First-principles data

r2SCAN and r2SCAN+rVV10 gives Ge2SeS (space group R3m) (remark: signs depend on the cell's orientation) an ionic contribution to the Pockels coefficient r33 of 1.44 pm/V, an ionic contribution to the Pockels coefficient r51 of 1.75 pm/V, an ionic contribution to the Pockels coefficient r22 of 0.20 pm/V and an ionic contribution to the Pockels coefficient r13 of 0.43 pm/V.
DFT (r2SCAN) gives rhombohedral ordered In₀.₅Al₀.₅BO₃ (space group R3̄) (at 600 K) a lattice heat conductivity of 8.8 W m⁻¹ K⁻¹, a monoisotopic lattice thermal conductivity of 9.0 W m⁻¹ K⁻¹, a lattice contribution to the thermal conductivity with 100 nm grains of 6.3 W m⁻¹ K⁻¹, a lattice thermal diffusivity (D_lat) of 2.3 mm²/s, an isochoric heat capacity Cv of 3.78 MJ/(m³ K) and a heat-capacity-weighted anharmonic linewidth (% of frequency) of 1.8.